DFT results

monoclinic Zr2Ti3RuN6 (space group C2/m) by HSE06 (remark: doubtful: it includes the strain energy of another functional's geometry) => enthalpy of formation -1.42 eV/atom
trigonal Ni6AuAg3Sn2 (space group P3m1) by rev-vdW-DF2 (remark: doubtful: it includes the strain energy of another functional's geometry) => enthalpy of formation 0.04 eV/atom
orthorhombic Na3BaSr2AsSb2 (space group Amm2) by PBEsol => enthalpy of formation -0.85 eV/atom
D019 MoIr3 by optB86b-vdW (remark: doubtful: it includes the strain energy of another functional's geometry) => enthalpy of formation -0.35 eV/atom